Sr₂MgRh₄As₃ (#21), Ga-for-As substitution (GaAs) (4-fold site), site fraction 1/9 / MACE-MPA-0 (machine-learned potential) / ΔE_sub: 0.36 eV
Cd₂ZnTe₃ (#6) / DFT (r2SCAN) / length of lattice vector a: 7.869 Å / lattice constant b: 4.518 Å / c lattice constant: 11.11 Å
Na₂H₄NiSe₂O₁₀ (#2), Te-for-Se substitution (TeSe), site fraction 1/4 / DD-RSH-CAM / computed maximum gap around the Fermi energy: 7.457 eV / computed electronic gap between occupied and empty levels: 7.457 eV / total spin magnetic moment of the cell: 4 μB / largest on-site spin moment: 1.871 μB
CaAu₂AgAl₂ (#164), (112̄0) surface, 11.1 Å thick film / r2SCAN+SOC (remark: doubtful: it includes the strain energy of another functional's geometry) / E_surf: 1.08 J/m²
Mg₃Zn₃S₄Se₂ (#8), P-for-Se substitution (PSe) (next to 2 Mg and 2 Zn), site fraction 1/6 / GW (G0W0 from r2SCAN) / computed maximum gap around the Fermi energy: 1.730 eV / computed electronic gap between occupied and empty levels: 1.524 eV
CuHfNS (#166) / PET-OMat-S (machine-learned potential) / cell volume per atom: 14.1 Å3/atom
Tl₂ZrSe₃ (#11), (010) surface, 6.0 Å thick film / r2SCAN+rVV10 (remark: doubtful: it includes the strain energy of another functional's geometry) / E_surf: 0.54 J/m²
La₄CoPd₃Ge₄N₄ (#121) / DFT (r2SCAN) / computed band gap: 0.00 eV